Simulation summary

When Al in place of one Si atom 2.7 Å below the Si-terminated hexagonal MoSi2(10-11) surface is calculated with BEEF-vdW on rescaled rev-vdW-DF2 geometries (remark: the same calculation in rev-vdW-DF2 missed its lab check on pure metals), the E_f(Al_Si) with respect to solid Al and Si is 0.07 eV and the E_segr from a like site at 4.5 Å depth to this site (negative if exothermic) is -0.01 eV.
We ran rev-vdW-DF2 on substitutional F at a top-layer Al site of the Al/Sc-terminated Al₃Sc(111) surface (F does not stay on-site when relaxed) (remark: this method missed its lab check on pure metals) and found that its E_f(F_Al) vs. HF(g) − 0.5 H₂(g) and solid Al is -1.14 eV and its E_segr from a like site at 4.9 Å depth to this site (negative if exothermic) is -1.99 eV.
When Si in place of one Ir atom 2.3 Å below the Al/Ir-terminated IrAl(110) surface is calculated with BEEF-vdW on rescaled rev-vdW-DF2 geometries (remark: the same calculation in rev-vdW-DF2 missed its lab check on pure metals; metastable, as a structure with a displaced host atom lies lower), the E_f(Si_Ir) with respect to solid Si and Ir is 2.12 eV and the E_segr from a like site at 4.4 Å depth to this site (negative if exothermic) is -0.91 eV.
We ran r2SCAN+rVV10 on rescaled rev-vdW-DF2 geometries on a substitutional Ni impurity at a lattice site 1.2 Å beneath the (110) surface of Rh (remark: the same calculation in rev-vdW-DF2 missed its lab check on pure metals) and found that its substitutional defect formation energy E_f (μ_Ni from ferromagnetic bulk Ni, μ_Rh from bulk Rh) is 0.22 eV and its E_segr from a like site at 5.2 Å depth to this site (negative if exothermic) is 0.01 eV.
We ran rev-vdW-DF2 on Ru substituting for one Ir atom 0.7 Å beneath the stepped Ir(211) surface (remark: this method missed its lab check on pure metals) and found that its E_f(Ru_Ir) with respect to solid Ru and Ir is 0.04 eV and its E_segr from a like site at 4.6 Å depth to this site (negative if exothermic) is 0.21 eV.
When P-doped Mo(111) (one substitutional P in the topmost layer) is calculated with rev-vdW-DF2 (remark: this method missed its lab check on pure metals), the energy change on replacing one molybdenum atom with phosphorus drawn from gaseous PH₃ less 3/2 H₂, the removed atom going to solid molybdenum is -2.52 eV and the E_segr from a like site at 5.2 Å depth to this site (negative if exothermic) is -2.50 eV.
We ran rev-vdW-DF2 on P in place of one Si atom 3.3 Å below the Ni/Si-terminated NiSi(010) surface (axes b < a < c) (remark: this method missed its lab check on pure metals) and found that its energy change on replacing one silicon atom with phosphorus drawn from gaseous PH₃ less 3/2 H₂, the removed atom going to solid silicon is -0.16 eV and its E_segr from a like site at 5.0 Å depth to this site (negative if exothermic) is 0.02 eV.
We ran r2SCAN+rVV10 on rescaled rev-vdW-DF2 geometries on F in place of one Ni atom 3.8 Å below the Ni-terminated δ-Ni2Si(100) surface (axes b < a < c, F relaxes off the site) (remark: the same calculation in rev-vdW-DF2 missed its lab check on pure metals; the clean slab may be magnetic) and found that its substitutional defect formation energy E_f (F source: gaseous HF − ½ H₂, Ni sink: ferromagnetic solid Ni) is 2.73 eV.
When one chlorine atom incorporated on the niobium sublattice of NbSi₂ at 4.1 Å below the silicon-terminated (101̄2) face (Cl does not stay on-site when relaxed) is calculated with rev-vdW-DF2 (remark: this method missed its lab check on pure metals), the E_f(Cl_Nb) vs. HCl(g) − 0.5 H₂(g) and solid Nb is 5.37 eV.
When titanium incorporated at one Si lattice site 3.2 Å beneath the Mo₃Si(110) surface (Si-terminated) is calculated with rev-vdW-DF2 (remark: this method missed its lab check on pure metals), the E_f(Ti_Si) with respect to solid Ti and Si is 0.99 eV.
We ran BEEF-vdW on rescaled rev-vdW-DF2 geometries on a substitutional Ta impurity at a lattice site 1.5 Å beneath the (100) surface of W (remark: the same calculation in rev-vdW-DF2 missed its lab check on pure metals) and found that its E_f(Ta_W) with respect to solid Ta and W is -0.26 eV and its E_segr from a like site at 4.6 Å depth to this site (negative if exothermic) is 0.00 eV.
When Ru_Co in CoAl(110) (Al/Co-terminated, site depth 0.2 Å) is calculated with RPBE on rescaled rev-vdW-DF2 geometries (remark: the same calculation in rev-vdW-DF2 missed its lab check on pure metals; run without spin, though it may be magnetic), the E_f(Ru_Co) vs. solid Ru and FM bulk Co is -0.17 eV and the E_segr from a like site at 4.1 Å depth to this site (negative if exothermic) is 0.00 eV.
When Mg in place of one Al atom 4.0 Å below the Al-terminated Al3Ta(110) surface is calculated with r2SCAN+rVV10 on rescaled rev-vdW-DF2 geometries (remark: the same calculation in rev-vdW-DF2 missed its lab check on pure metals), the E_f(Mg_Al) with respect to solid Mg and Al is 1.03 eV.
When Ge in place of one Al atom in the top plane of the Al-terminated θ-CuAl2(001) surface is calculated with RPBE on rescaled rev-vdW-DF2 geometries (remark: the same calculation in rev-vdW-DF2 missed its lab check on pure metals), the E_f(Ge_Al) with respect to solid Ge and Al is 0.04 eV.
We ran rev-vdW-DF2 on Ti substituting for one Al atom in the outermost atomic layer of Al-terminated RuAl(100) (remark: this method missed its lab check on pure metals) and found that its E_f(Ti_Al) with respect to solid Ti and Al is -0.19 eV and its E_segr from a like site at 5.8 Å depth to this site (negative if exothermic) is 0.46 eV.
When Ir on Zr's site in amorphous Cu50Zr50 (mean over sites) is calculated with PBEsol on r2SCAN geometries (remark: not checked against measurements; a learned potential made the glass; only 1 site gave a value), the E_sub (vs. bulk Ir and bulk Zr) is -0.55 eV.